harmonic transition-state theory on r2SCAN+rVV10//rev-vdW-DF2 gives the reaction AlH2(acac)* → AlH2* + acac* on Al-terminated Ni2Al3(10-11) (acac: acetylacetonate) (remark: the same calculation in rev-vdW-DF2 missed its lab check on barriers; the saddle has no imaginary mode on a rigid slab; the barrier may be far too high, as the path may not begin at the reactant's lowest pose) a log10 of the backward rate constant in site⁻¹ s⁻¹ at 300 °C and unit coverages of 7.6 and a log10 of the fraction of gas-phase collisions with the surface that lead to reaction at 300 °C of 0.0.

harmonic transition-state theory on optB88-vdW//rev-vdW-DF2 predicts that the reaction Ru(C2H5)Cp(CO)2* + O* → Ru(C2H5)Cp(CO)* + CO2* on Ru(10-15) (remark: the same calculation in rev-vdW-DF2 missed its lab check on barriers; an adsorbate's ring lies on the surface, and has nearly left its metal; a lower path, on which other bonds change too, may exist; a much lower path may exist) has a log10 of the backward rate constant in site⁻¹ s⁻¹ at 300 °C and unit coverages of -11.9.

harmonic transition-state theory on RPBE//rev-vdW-DF2 gives the reaction Si2H6* → 2 SiH3* on Si-terminated IrSi(011) (axes b < a < c) precovered with 2.5 CH2CHCH2 per nm² (1.57 nm² cell) (remark: the path may rise further; only an estimate, as no saddle converged) a log10 of the backward rate constant in site⁻¹ s⁻¹ at 300 °C and unit coverages of -12.5.

harmonic transition-state theory on rev-vdW-DF2 gives the reaction RhCl(CO)* → RhCl* + CO* on Si-terminated MnP-type RhSi(011) (b < a < c) with 15.2 Si per nm² preadsorbed (slab cell with a surface area of 1.58 nm²) (remark: this method missed its lab check on clean surfaces' barriers; the surface itself rearranges; the barrier may be too high, as the path starts above the reactants' lowest state) a log10 of the backward rate constant in site⁻¹ s⁻¹ at 300 °C and unit coverages of 8.3.

harmonic transition-state theory on RPBE//rev-vdW-DF2 predicts that MoN(PF3)* → Mo(PF3)* + N* on the Mo/N-terminated β-Mo2N(001) surface has a log10 of the backward rate constant in site⁻¹ s⁻¹ at 300 °C and unit coverages of 4.1.

harmonic transition-state theory on RPBE//rev-vdW-DF2 gives AlH(CH3)2* → AlH(CH3)* + CH3* over Al3Sc(111) terminated by Al and Sc, I precoverage 5.2 nm⁻² (slab cell with a surface area of 1.16 nm²) (remark: only an estimate, as no saddle converged) a log10 of the backward rate constant in site⁻¹ s⁻¹ at 300 °C and unit coverages of 3.4 and a log10 of the reactive uptake coefficient at 300 °C, excluding site blocking by the layer of -14.5.

harmonic transition-state theory on r2SCAN+rVV10//rev-vdW-DF2 gives AlH(CH3)2Cl* dissociating to AlH(CH3)Cl* + CH3* on Al/Cu-terminated θ-CuAl2 (101) (remark: the same calculation in rev-vdW-DF2 missed its lab check on barriers; the barrier may be far too high, as the path may not begin at the reactant's lowest pose) a log10 of the backward rate constant in site⁻¹ s⁻¹ at 300 °C and unit coverages of 3.5.

harmonic transition-state theory on RPBE//rev-vdW-DF2 gives the reaction N2H4* → NH2NH* + H* on Mo(321) precovered with 3.0 (CH3)3CN per nm² (1.67 nm² cell) (remark: the layer rearranges into a lower form than its reference; the layer has a lower arrangement that the search missed; the search may have missed a lower arrangement of the layer) a log10 of the backward rate constant in site⁻¹ s⁻¹ at 300 °C and unit coverages of 0.4.